Simulation summary

According to BEEF-vdW, orthorhombic Br1 Cs2 Hg1 in Cmcm, no. 63 has a V/N of 56.0 A^3/atom.
At the DD-RSH-CAM level, tetragonal Hg1 Mg1 Te2 in I-42d, no. 122 (external pressure of 1 GPa) shows a calculated bandgap energy of 1.84 eV.
At the DFT-PBEsol level, orthorhombic Ga1 Li1 S1 Se1 in I212121, no. 24 (-3% equibiaxial strain in (010), other strain components zero) (remark: without LO-TO splitting) shows a highest Γ-point phonon frequency of 434 cm^-1.
According to modified Tersoff (force field), hexagonal diamond silicon in P63/mmc, no. 194 (under uniaxial strain of -1% in the [0001] direction) has a strain energy per atom of 1.152 meV per atom and a σ (uniaxial, tension positive) of -1.845 GPa.
According to SevenNet-l3i5 (machine-learned potential), Hf2GaC in R-3m (-1.5% uniaxial strain along [11-20]) has a lowest optical phonon frequency at Γ (imaginary shown as negative) of 101.9 cm^-1.
At the HSE06+BSE level, RbLaS2 in R3m (on the lattice of CsLaS2) (remark: doubtful) shows an exciton binding energy (lowest direct state) of 0.692 eV, a lowest optically allowed excitonic transition energy of 3.179 eV and a refractive index n at 589 nm with electron-hole interaction of 2.376.
According to DFT-HSE06, MoCuAl4 in P4/mmm has an electronic DOS in a window of about ±0.2 eV centered on the Fermi energy of 0.359 states/eV per atom.
According to PET-OMat-S (machine-learned potential), Sc2NiAl in P4/mmm has a c44 of 61.16 GPa, a polycrystalline Poisson's ratio ν (Hill average) of 0.286, an isotropic aggregate V_P of 5.955 km/s, a shear sound speed (polycrystalline) of 3.260 km/s and a Θ_D (elastic) of 415.2 K.